Crystal  Symmetry  System  Theory  Result
tetragonal CuF3K  I4/mcm  -  r2SCAN  net magnetic moment μ 0.00 μB per atom
BiSbS3  C2/m  -  r2SCAN+D4  calculated band gap Eg 1.43 eV
YNiC2  Amm2  (100) surface, no spin  r2SCAN  surface formation energy 1.89 J/m2
Bi3LaO13PbSi3  P63  temperature: 300  r2SCAN  lattice thermal conductivity along the c axis at 300 K (BTE, r2SCAN) 0.88 W/(m·K)